Calculated properties

- BaCdOPo in P6_3mc, No. 186: PBEsol reciprocal of the direction-averaged inverse hole effective mass 0.190 m0, Voigt–Reuss–Hill shear modulus 17.22 GPa, Young's modulus (Voigt–Reuss–Hill average) 45.11 GPa, C11 72.45 GPa, C12 40.12 GPa
- B4Te3SeS4 in P1, No. 1: HSE06+D3 reciprocal of the direction-averaged inverse hole effective mass 0.561 m0
- MgCd3HgTe5 in Cm, No. 8: WC reciprocal of the direction-averaged inverse hole effective mass 0.139 m0
- PbHgZnS3 in C2: PBEsol reciprocal of the direction-averaged inverse hole effective mass 0.415 m0
- LaTlSeTe in R3m: PBEsol reciprocal of the direction-averaged inverse hole effective mass 0.284 m0, Voigt–Reuss–Hill shear modulus 18.53 GPa, Young's modulus (Voigt–Reuss–Hill average) 47.25 GPa, C11 61.37 GPa, C12 19.78 GPa
- RuOs2P12 in P-1, No. 2: r2SCAN (remark: doubtful) reciprocal of the direction-averaged inverse hole effective mass 0.563 m0
- Bi2Si2O7 in C2/m, No. 12: SG4 reciprocal of the direction-averaged inverse hole effective mass 0.895 m0
- Ga4Se3S in Cm, No. 8: LDA reciprocal of the direction-averaged inverse hole effective mass 0.271 m0
- Ru2AlGa3 in C2, No. 5: r2SCAN (remark: doubtful: the gap is so narrow that the bands may be inverted) reciprocal of the direction-averaged inverse hole effective mass 0.206 m0
- MgAgInSe3 in Cm, No. 8: SCAN (remark: doubtful) reciprocal of the direction-averaged inverse hole effective mass 0.858 m0
- HfSnS4 in Pmc21, sheet, 2 layers: rVV10 (remark: doubtful: the gap is so narrow that the bands may be inverted) reciprocal of the direction-averaged inverse hole effective mass 0.319 m0
- Y3ScRh4Te4 in P-43m: r2SCAN reciprocal of the direction-averaged inverse hole effective mass 0.167 m0, ScRhTe–YRhTe mixing energy (F-43m endmembers as reference) 5.981 meV/atom